When the adsorbed product of the step O-H* + InMe3 → O-InMe2* + CH4 on α-quartz SiO2(0001) with 9.7 geminal silanols per nm² (coverage 0.70 per nm²) is calculated with r2SCAN on r2SCAN+rVV10 geometries (remark: the product may have lower forms), the vacuum-level shift upon adsorption (vs. the adsorbate-free surface) is -0.34 eV. We ran r2SCAN on r2SCAN+rVV10 geometries on reacted SF4 (split into F3S (on Hf and O) and F (on Hf)) on pristine (-111) facet of m-HfO2 (coverage 0.76 per nm²) (remark: other products may be lower) and found that its vacuum-level shift upon adsorption (vs. the adsorbate-free surface) is 0.18 eV. When reacted hexafluoroacetylacetone (enol) (turned into C5H3F6O2 (with H from the slab, on Si)) on (110) face of silicon whose topmost atoms each carry a single hydrogen atom (coverage 0.80 per nm²) is calculated with r2SCAN on r2SCAN+rVV10 geometries (remark: other products may be lower), the vacuum-level shift upon adsorption (vs. the adsorbate-free surface) is 0.47 eV. When reacted HF (split into F (on La) and H (on O)) on hexagonal La2O3 with a bare (0001) surface (coverage 0.83 per nm²) is calculated with r2SCAN on r2SCAN+rVV10 geometries (remark: other products may be lower), the vacuum-level shift upon adsorption (vs. the adsorbate-free surface) is -0.05 eV. When intact adsorbed Si2Cl6 on Si3N4(0001) (β phase, OH: 6.0 nm⁻², NH: 6.0 nm⁻²) (coverage 0.67 per nm²) is calculated with r2SCAN on r2SCAN+rVV10 geometries (remark: the surface is metastable, as it has a lower form; partly dissociated, with a bond stretched by over 18%; a bond of the surface opens), the vacuum-level shift upon adsorption (vs. the adsorbate-free surface) is 0.31 eV.